BaLaCrO4 (space group I4mm) by r2SCAN+U => number of electrons in occupied 3d states per Cr atom 4.1, DOS-weighted average of E − E_VBM over occupied Cr 3d states -2.18 eV, number of electrons in occupied 2p states per O atom 5.0, DOS-weighted average of E − E_VBM over occupied O 2p states -2.58 eV
Nb2Mn21C6 (space group Fm-3m) by r2SCAN => number of electrons in occupied 4d states per Nb atom 4.4, occupied Nb 4d band centre relative to EF -2.45 eV, number of electrons in occupied 3d states per Mn atom 5.7, occupied Mn 3d band centre relative to EF -2.72 eV, number of electrons in occupied 2p states per C atom 3.5, occupied C 2p band centre relative to EF -5.16 eV
BaAu5Ga2 (space group Pnma) by r2SCAN => number of electrons in occupied 4p states per Ga atom 2.6, occupied Ga 4p band centre relative to EF -3.76 eV
C7H5BrO2 (space group P2_1/c) by r2SCAN+rVV10 => number of electrons in occupied 4p states per Br atom 5.0, DOS-weighted average of E − E_VBM over occupied Br 4p states -2.53 eV
CuMnGeS4 (space group Imma) by r2SCAN => number of electrons in occupied 4p states per Ge atom 2.1, number of electrons in occupied 3p states per S atom 4.7, occupied S 3p band centre relative to EF -4.00 eV
KNaWBr6 (space group P-31c) by r2SCAN+U+rVV10 => number of electrons in occupied 3p states per K atom 6.0, DOS-weighted average of E − E_VBM over occupied K 3p states -12.39 eV, number of electrons in occupied 5d states per W atom 4.3, number of electrons in occupied 4p states per Br atom 5.5, DOS-weighted average of E − E_VBM over occupied Br 4p states -1.90 eV
Mg2CoRuP2 (space group Ibam) by r2SCAN => number of electrons in occupied 3d states per Co atom 8.0, occupied Co 3d band centre relative to EF -2.22 eV, number of electrons in occupied 4d states per Ru atom 7.6, occupied Ru 4d band centre relative to EF -3.19 eV, number of electrons in occupied 3p states per P atom 4.1, occupied P 3p band centre relative to EF -4.94 eV
AgTiMoO6 (space group P1) by r2SCAN => number of electrons in occupied 2p states per O atom 4.8, DOS-weighted average of E − E_VBM over occupied O 2p states -3.08 eV
ZnTa2(P2O7)3 (space group P21/c) by r2SCAN => number of electrons in occupied 3d states per Zn atom 10, DOS-weighted average of E − E_VBM over occupied Zn 3d states -2.71 eV, number of electrons in occupied 5d states per Ta atom 2.3, DOS-weighted average of E − E_VBM over occupied Ta 5d states -5.24 eV, number of electrons in occupied 3p states per P atom 1.1, DOS-weighted average of E − E_VBM over occupied P 3p states -5.77 eV
Tl3AgPu2O9 (space group P-3m1) by r2SCAN+U => number of electrons in occupied 6d states per Pu atom 1.7, DOS-weighted average of E − E_VBM over occupied Pu 6d states -4.20 eV, number of electrons in occupied 5f states per Pu atom 4.7, DOS-weighted average of E − E_VBM over occupied Pu 5f states -2.38 eV, number of electrons in occupied 2p states per O atom 4.5, DOS-weighted average of E − E_VBM over occupied O 2p states -2.58 eV
ZrCr2 (space group Cmcm) by r2SCAN => number of electrons in occupied 4d states per Zr atom 3.1, occupied Zr 4d band centre relative to EF -1.60 eV, number of electrons in occupied 3d states per Cr atom 5.0, occupied Cr 3d band centre relative to EF -1.80 eV
Ba4IrCuZn2 (space group P-6m2) by r2SCAN+rVV10 => number of electrons in occupied 3d states per Zn atom 10, occupied Zn 3d band centre relative to EF -7.39 eV